According to rev-vdW-DF2, H₂ on Al/Ni-terminated NiAl(110) with 7.5 preadsorbed Cl atoms/nm² (lateral cell area: 0.94 nm²) has a minimum bond length from adsorbed-species hydrogen to surface nickel of 1.60 Å and a d(H–H) in the adsorbate of 0.88 Å.